| Formula | Space group | Functional | Result |
|---|---|---|---|
| AgAlTeS | I212121 | r2SCAN+rVV10 shifted to the HSE06 gap | refractive index at long wavelengths 2.54; electronic permittivity 6.43; refractive index at 589 nm 2.74; birefringence at long wavelengths 0.063; birefringence at 589 nm 0.049; onset of direct absorption at 1 per μm 2.38 eV |
| hexagonal Ga3AgY2 | #194 | r²SCAN | unscreened plasma energy of free electrons 2.19 eV; least unscreened plasma energy over polarisations 1.99 eV; lowest plasmon 13.55 eV; plasmonic quality −ε1/ε2 at 633 nm 0.12; sunlight absorbed by an opaque piece 45 %; daylight through a 10 nm film 28 % |
| monoclinic cesium tetrafluoridobromate(III) (CsBrF4) | #15 | HSE06 | computed band gap 5.38 eV |
| orthorhombic RhBiO3 | #63 | r²SCAN | mean Bader basin volume (Bi) 16.0 Å³; mean Bader basin volume (Rh) 12.1 Å³; mean Bader basin volume (O) 10.9 Å³ |
| Li3CuNp2S6 | C2/m | r²SCAN | energy above hull 60 meV/atom; cohesive energy 4.43 eV/atom; density 5.35 g/cm³; formation energy with spin-orbit coupling -1.499 eV/atom |
| tetragonal Co2CsAs2 | #139 | r²SCAN | permittivity at 633 nm (ε1) -1.2; permittivity at 633 nm (ε2) 15 |
| monoclinic VZn2O4 | #12 | r2SCAN+U | magnetisation 0.16 T |
| hexagonal RhTa3Zr2 | #194 | r²SCAN | volume 19.3 Å³ per atom |